Simulation summary

MoCl4 adsorbed on Mo(321) precovered with 7.2 CO per nm², 1.11 nm² cell | rev-vdW-DF2 (remark: the layer rearranges into a higher form than its reference, and a lower one may exist) | adsorbate net charge from Bader charge analysis -1.02 e | work function change upon adsorption, ΔΦ -0.08 eV | highest unscaled harmonic adsorbate frequency ω_max 350 cm-1
AlH(CH₃) on the Al-terminated RuAl(100) surface with a precoverage of 2.5 EtCp per nm², slab cell with a surface area of 1.61 nm² | rev-vdW-DF2 (remark: the layer rearranges into a higher form than its reference, and a lower one may exist; the search may have missed a lower arrangement of the layer) | adsorbate net charge from Bader charge analysis 0.39 e | work function change upon adsorption, ΔΦ -0.08 eV | highest unscaled harmonic adsorbate frequency ω_max 2990 cm-1
O2 adsorbed on Ru(0001) precovered with 1.3 cod per nm², 1.59 nm² cell, cod: 1,5-cyclooctadiene | rev-vdW-DF2 (remark: an adsorbed state may be short-lived; it may split as it lands) | adsorbate net charge from Bader charge analysis -0.89 e | work function change upon adsorption, ΔΦ 0.14 eV | highest unscaled harmonic adsorbate frequency ω_max 598 cm-1